DFT results

Formula  Symmetry  Case  Functional  Remark  Result
Sc$_2$Zr$_5$O$_{13}$  R3, #146  -  r²SCAN  -  per-axis rms displacement of Sc atoms from equilibrium at 0 K 0.043 Å; per-axis rms displacement of Zr atoms from equilibrium at 0 K 0.033 Å; per-axis rms displacement of O atoms from equilibrium at 0 K 0.054 Å
SrAl$_2$S$_4$  Fddd, #70  holes in the valence band  r2SCAN with spin–orbit coupling  -  Seebeck coefficient at 900 K and a carrier concentration of 1e+18 cm⁻³ 733 μV/K; Seebeck coefficient at 900 K and a carrier concentration of 1e+19 cm⁻³ 534 μV/K; Seebeck coefficient at 900 K and a carrier concentration of 1e+20 cm⁻³ 336 μV/K; Seebeck coefficient at 900 K and a carrier concentration of 1e+21 cm⁻³ 141 μV/K
SrSi$_2$O$_5$  Cmce, #64  at a temperature of 600 K  r²SCAN  -  median v$_g$ of heat-carrying phonons along the κ$_{max}$ direction 2.9 km/s; median phonon lifetime (heat-carrying modes, κ$_{max}$ direction) 1.1 ps
LaNb$_7$O$_{19}$  P321, #150  -  r²SCAN  signs depend on the cell's orientation  linear electro-optic coefficient r$_{11}$ -2.41 pm/V; linear electro-optic coefficient r$_{41}$ -1.50 pm/V
BaCu2GeSe4  P3121  -  r2SCAN and r2SCAN+rVV10  -  electronic dielectric constant 8.69; vibrational part of the static dielectric constant 3.16; refractive index n 2.95; linear birefringence 0.022; R (below E$_g$) 0.244; electronic polarizability 33.8 Å³ per formula unit
Cu$_2$HgSiSe$_2$S$_2$  C2, #5  -  r²SCAN  -  distance to the convex hull 21 meV atom⁻¹; cohesive energy E$_c$ 3.41 eV atom⁻¹; crystal density 5.77 g/cc; energy of formation including the spin-orbit interaction -0.423 eV atom⁻¹
CaAs$_2$O$_6$  P-31m, #162  holes in the valence band  HSE06 with spin–orbit coupling  The holes are so heavy that they may hop rather than move in bands, which the calculation assumes  Seebeck coefficient at 600 K and a carrier concentration of 1e+18 cm⁻³ 886 μV/K; Seebeck coefficient at 600 K and a carrier concentration of 1e+19 cm⁻³ 688 μV/K; Seebeck coefficient at 600 K and a carrier concentration of 1e+20 cm⁻³ 490 μV/K; Seebeck coefficient at 600 K and a carrier concentration of 1e+21 cm⁻³ 292 μV/K
Ba$_2$MgB$_2$S$_6$  C2/m, #12  -  r²SCAN  -  root mean square displacement (RMSD) of boron atoms along a single axis at 0 K 6.1 pm; root mean square displacement (RMSD) of boron atoms along a single axis at 300 K 9.9 pm; root mean square displacement (RMSD) of magnesium atoms along a single axis at 0 K 6.8 pm; root mean square displacement (RMSD) of magnesium atoms along a single axis at 300 K 13.5 pm; root mean square displacement (RMSD) of sulfur atoms along a single axis at 0 K 5.7 pm; root mean square displacement (RMSD) of sulfur atoms along a single axis at 300 K 11.5 pm